The complex formed by gallium-site magnesium and the oxygen vacancy in β-Ga2O3 (#12) (charge 0, spin 1/2, on the O site with 3 Ga at a mean 1.91 Å and the Ga site with 6 O at a mean 2.00 Å, about C1 symmetry, nucleus: Ga with 3 O at 1.84 to 1.87 Å, with the most spin) was studied in PBEsol on HSE06 geometries (remark: this charge is never the stable one), where its quadrupole coupling eQVzz/h of ⁶⁹Ga equals 26.2 MHz and its net spin on the atom (in its Voronoi cell) equals 0.391 electrons.
Within PBEsol on HSE06 geometries, the complex formed by gallium on the zinc site and oxygen-site nitrogen in monoclinic InGaZnO4 (#10) (Ga and Zn ordered in rows, charge +1, spin 1/2, on the O site with 2 Ga and 2 Zn at a mean 2.03 Å, about Cs symmetry, nucleus: Ga with 4 O at 1.87 to 2.17 Å and 1 N at 1.96 Å, 1.96 Å from the atom with the most spin, mean of 2 alike) is found to have a quadrupole coupling eQVzz/h of ⁶⁹Ga of 12.5 MHz and a net spin on the atom (in its Voronoi cell) of -0.006 electrons.
The complex formed by gallium-site aluminum and a nitrogen interstitial in α-GaN (charge 0, spin 1/2, about C1 symmetry, nucleus: Ga with 4 N at 1.91 to 1.95 Å, 2.49 Å from the atom with the most spin) was studied in DD-PBE0 on HSE06 geometries, where its quadrupole coupling eQVzz/h of ⁶⁹Ga equals 31.1 MHz and its net spin on the atom (in its Voronoi cell) equals 0.032 electrons.
Within DD-PBE0 on HSE06 geometries, Ga on Sn's site in rutile SnO2 (P42/mnm) (charge 0, spin 1/2, about C2v symmetry, nucleus: Ga with 6 O at 1.90 to 2.20 Å, part of the defect, 2.2 Å from the atom with the most spin) is found to have a quadrupole coupling eQVzz/h of ⁶⁹Ga of -10.3 MHz and a net spin on the atom (in its Voronoi cell) of -0.006 electrons.